Calculated properties

Formula & Symmetry & System & Method & Remark & Result & experiment \\
\hline
ZnCN2 & R-3m & +2% uniaxial strain along [1-100] & rev-vdW-DF2 & - & energy relative to the unstrained cell 1.449 meV/atom; uniaxial stress, positive in tension 2.217 GPa & - \\
trigonal V$_3$O$_4$Se$_2$ & P3m1 & - & HSE06+D3(BJ) & - & net moment 0.38 μB per atom & - \\
monoclinic CdSnSTe & Cm & - & BLYP & - & calculated band gap 0.00 eV & - \\
LiO2I & C2/c & - & MACE-MPA-0 (machine-learned potential) & - & volume 14.0 Å³ per atom & - \\
Ta2Ir5Mn & Amm2 & - & r²SCAN & - & volume 14.9 Å³ per atom & - \\
Ni8CuAg & P4/m & - & MACE-MPA-0 (machine-learned potential) & - & shear modulus (Hill average) 70.75 GPa; Young's modulus (Hill average) 186.9 GPa; elastic constant C11 248.5 GPa; elastic constant C12 119.3 GPa; elastic constant C13 151.2 GPa; elastic constant C33 221.5 GPa & - \\
LiAgPb2Cl6 & R3 & - & GGA-PBEsol & - & calculated band gap 3.23 eV & - \\
tetragonal CaYFe$_2$O$_5$ & P4/mmm & - & r²SCAN & - & volume 11.9 Å³ per atom & - \\
monoclinic TiPd$_2$Ag$_4$ & C2/m & -0.5% uniaxial strain along [010] & r²SCAN & - & calculated band gap 0.00 eV & - \\
cubic Cs$_2$RbRhO$_6$ & Fm$\bar{3}$m & +2% biaxial strain in the (001) plane, other dimensions held & GGA-PBEsol & - & energy relative to the unstrained cell 4.183 meV/atom; mean in-plane stress, positive in tension 1.715 GPa & - \\
hexagonal Nb$_2$MoS$_4$Se$_2$ & P$\bar{6}$m2 & - & TASK & - & density of states within about 0.2 eV of the Fermi level 0.643 states/eV per atom & - \\
tetragonal HgAl$_2$O$_4$ & P$\bar{4}$2m & - & MACE-MPA-0 (machine-learned potential) & - & energy of formation -2.27 eV per atom & - \\
tetragonal Rh$_8$Ni & I4/mmm & at 4 GPa & GGA-PBEsol & - & density of states within about 0.2 eV of the Fermi level 1.477 states/eV per atom & - \\
cubic RuZn$_7$ & Fm$\bar{3}$m & +2% uniaxial strain along [001], other dimensions held & PET-MAD-S 1.6 (machine-learned potential) & - & energy relative to the unstrained cell 2.499 meV/atom; uniaxial stress, positive in tension 2.819 GPa & - \\
trigonal TaMo$_2$O$_8$ & P$\bar{3}$m1 & - & LAK & doubtful: it includes the strain energy of another functional's geometry & energy of formation -2.48 eV per atom & - \\
VRe3Te8 & R-3m & - & rev-vdW-DF2 & - & volume 24.2 Å³ per atom & - \\
orthorhombic Ag$_2$BiSbS$_2$Cl$_4$ & Amm2 & - & PET-MAD-S 1.6+D3(BJ) (machine-learned potential) & - & lowest optical phonon at the zone centre (negative if imaginary) -33.75 cm⁻¹ & - \\
rhombohedral palladium(II,IV) fluoride & R$\bar{3}$c & +1.2% biaxial strain in the (10-10) plane & r²SCAN & - & lattice constant c 14.40 Å; density 5.146 g/cm³; mean distance to the nearest neighbour 2.009 Å; shortest distance from Pd to its first shell of neighbours 2.009 Å; longest distance from Pd to its first shell of neighbours 2.017 Å; strain normal to the (10-10) plane -1.389 % & unstrained PdF3 (PdF3 type, R-3c): a = 5.009, c = 14.118 Å \\
orthorhombic Fe$_3$Ir$_3$Co$_8$ & Cmmm & +3% uniaxial strain along [010] & GGA-PBEsol & - & volume 11.5 Å³ per atom & - \\
tetragonal Ir$_2$Co$_3$ & I4/mmm & - & GGA-PBEsol & - & energy of formation 0.07 eV per atom & - \\
C7H4Br2O & P21/m & +3% biaxial strain in the (010) plane & HSE06+D3 & - & lattice constant a 4.211 Å; lattice constant b 14.66 Å; lattice constant c 6.327 Å; density 2.245 g/cm³; mean distance to the nearest neighbour 1.259 Å; shortest distance from H to its first shell of neighbours 1.084 Å & - \\
PtPd2Au & P4/mmm & +3% biaxial strain in the (001) plane & EAM (force field) & - & energy relative to the unstrained cell 12.26 meV/atom; mean in-plane stress, positive in tension 3.911 GPa & - \\
Sc2PtAl4Pb2 & I4/mmm & - & GGA-PBEsol & - & energy of formation -0.51 eV per atom & - \\
orthorhombic lithium aluminum selenide & Aem2 & - & GGA-PBEsol & - & shear modulus (Hill average) 15.87 GPa; Young's modulus (Hill average) 41.74 GPa; highest zone-centre vibration of the computed cell 419.8 cm⁻¹; median energy of the optical transitions 5.774 eV; energy relative to the I-42d order 49.01 meV/atom; Poisson's ratio (Hill average) 0.315 & - \\
tetragonal Pd$_4$Ge & P4/nbm & - & r²SCAN & doubtful & density of states within about 0.2 eV of the Fermi level 0.443 states/eV per atom & - \\
monoclinic SnPd$_2$SeS$_2$ & C2/m & - & GGA-PBEsol & - & energy of formation -0.40 eV per atom & - \\
rhombohedral Ag$_3$Mn$_3$VS$_8$ & R$\bar{3}$m & -0.75% biaxial strain in the (0001) plane & GGA-PBEsol & - & strain normal to the (0001) plane 0.827 % & - \\
triclinic Ag$_3$AuHg$_2$O$_8$ & P$\bar{1}$ & +2% uniaxial strain along [100], other dimensions held & GGA-PBEsol & doubtful & mean electron mass 1.30 electron masses & - \\
rhombohedral Zr$_2$Co$_3$Ni & R$\bar{3}$m & +1.5% biaxial strain in the (10-10) plane, other dimensions held & HSE & - & density of states within about 0.2 eV of the Fermi level 0.840 states/eV per atom; energy relative to the unstrained cell 7.917 meV/atom; mean in-plane stress, positive in tension 6.041 GPa & - \\
Hf5Bi4 & I4/m & -0.8% biaxial strain in the (001) plane & r2SCAN+rVV10 & - & density of states within about 0.2 eV of the Fermi level 1.002 states/eV per atom & - \\
CoCu & R-3m & - & r²SCAN & doubtful: it includes the strain energy of another functional's geometry & energy of formation 0.11 eV per atom & - \\
trigonal Pb$_2$SnSSe$_2$ & P$\bar{3}$m1 & - & r²SCAN & - & calculated smallest direct gap 0.291 eV & - \\